DFT results

Ta3V3Si2 (space group R32) by PBEsol => polycrystalline longitudinal sound velocity 5.315 km/s, isotropic aggregate V$_{S}$ 2.624 km/s, Debye temperature from elastic constants 359.6 K
Ni$_{2}$Sn$_{3}$ (space group R$\bar{3}$c, rhombohedral) by PBEsol => lattice constant a 6.372 Å, lattice parameter c 16.34 Å, volumetric mass density 8.210 g cm⁻³, nearest-neighbor distance averaged over all atoms 2.528 Å, shortest interatomic distance 2.528 Å
Ag$_{3}$Cu$_{4}$(1 0 0) surface (space group I4/mmm, tetragonal), 7.1 Å thin film by LDA (remark: doubtful: it includes the strain energy of another functional's geometry) => surface energy per unit area 1.9 J m-2
Zn2SiF8 (space group C2/m) by PET-MAD-S 1.6 (machine-learned potential) => lowest optical phonon frequency at Γ (imaginary shown as negative) 74.79 cm^-1
AgSn$_{2}$ (space group I4/mmm, tetragonal), neutral C interstitial, 27-atom cell, Ag-rich growth conditions by PET-OMat-S (machine-learned potential) => formation energy E$_{f}$ 3.3 eV
Al$_{3}$AsGaN$_{3}$ (space group P3m1, trigonal) by PBEsol => DOS within ~0.4 eV of E$_{F}$ 0.196 states/eV per atom
Hf$_{5}$Si$_{3}$ (space group P6$_{3}$/mcm, hexagonal), Pb-on-Si substitution, 1 out of 12 by MACE-MPA-0 (machine-learned potential) => substitution energy E$_{sub}$ 2.5 eV
ordered Mg$_{0.4}$Cd$_{0.6}$S$_{0.8}$Se$_{0.2}$ (space group Imm2, orthorhombic) by r²SCAN (remark: doubtful) => directional harmonic mean hole mass ⟨1/m$_{h}$*⟩⁻¹ 0.534 m₀
AgTe$_{2}$Tl$_{3}$ (space group P2$_{1}$/c, monoclinic), Hg-on-Tl substitution (12-fold site), 1 out of 12 by r²SCAN => lattice constant a 11.09 Å, unit-cell edge length b 7.577 Å, lattice parameter c 10.05 Å, average bond length at the dopant site (12 nearest neighbors) 3.623 Å, per-atom volume change ΔV/V$_{0}$ -0.993 %
beta-O$_{7}$Si$_{2}$Y$_{2}$ (space group C2/m, monoclinic), Ba-on-Y substitution, 1 out of 6 by mTASK => net spin magnetisation per cell 1 μB, largest local spin magnetic moment μ$_{spin}$ 0.247 μB
Al$_{2}$B$_{4}$FeMn$_{3}$ (space group Cm, monoclinic) by PBEsol => avg. distance from Mn to its 6 NNs 2.131 Å, avg. distance from Fe to its 6 NNs 2.130 Å
Pd$_{8}$Te(1 1 0) surface (space group I4/mmm, tetragonal), 11.7 Å thin film by PBEsol => DOS within ~0.2 eV of E$_{F}$ 1.095 states/eV per atom
CoMg$_{2}$RhSb$_{2}$ (space group C2/c, monoclinic) by r²SCAN => lattice constant a 8.561 Å, unit-cell edge length b 12.40 Å, lattice parameter c 6.016 Å
Fe2CoNi3 (space group Cmmm), (100) surface, 6.9 Å film by r²SCAN => DOS within ~0.2 eV of E$_{F}$ 0.730 states/eV per atom, largest local spin magnetic moment μ$_{spin}$ 3.252 μB
Ag$_{2}$BiInSn (space group P3m1, trigonal) by PET-MAD-S 1.6 (machine-learned potential) => bulk modulus B 53 GPa
Tl2HgSiSe4 (space group I-42m) by r2SCAN+rVV10 (remark: doubtful: it includes the strain energy of another functional's geometry) => formation energy -0.5 eV atom⁻¹
AsScY(1 0 0) surface (space group P4/nmm, tetragonal), 8.1 Å thin film by HSE06 => WF 3.4 eV
Sb$_{3}$Te$_{2}$ (space group R$\bar{3}$m, rhombohedral) by r²SCAN => formation energy 0.0 eV atom⁻¹
Cr2Pd3Pt5 (space group Pm) by mBEEF (remark: not the ground state) => atomic volume 14 A^3/atom
Cl$_{4}$Cs$_{2}$F$_{2}$Ge(1 0 0) surface (space group I4/mmm, tetragonal), 14.0 Å thin film by HSEsol+SOC => E$_{vac}$ − E$_{CBM}$ 3.0 eV
HfZrS3Te (space group P-3m1), Br substituting for S (site 3 of 3), 1 in 18 by optB88-vdW (remark: doubtful: it includes the strain energy of another functional's geometry) => substitution energy E$_{sub}$ 0.3 eV
Li7AuN2 (space group Cmmm), neutral Li vacancy (12-fold site), 40-atom cell, from the pure elements by SevenNet-0 (machine-learned potential) => formation energy E$_{f}$ 2.1 eV
Hg$_{3}$SeTe$_{2}$ (space group P3m1, trigonal), neutral antisite Hg on the Se sublattice (site 2 of 2), 36-atom supercell by M06-SX => largest local spin magnetic moment μ$_{spin}$ 0.000 μB
Ca5MgS6 (space group C2/m), In substituting for Ca (site 1 of 3), 5% In by HSEsol => theoretical width of the largest electronic gap close to E$_{F}$ 1.845 eV, theoretical energy separation between the highest filled and lowest empty states 0.788 eV, net spin magnetisation per cell 1 μB, largest local spin magnetic moment μ$_{spin}$ 0.341 μB